Simulation summary

compound; symmetry; system; theory; average DOS within approximately ±0.4 eV of the Fermi level [states/eV per atom]
triclinic PdAu7Ag4; P-1, No. 2; neutral silver-on-gold antisite defect (Ag(Au)) (site 4 of 4), 24-atom simulation cell; WC; 0.272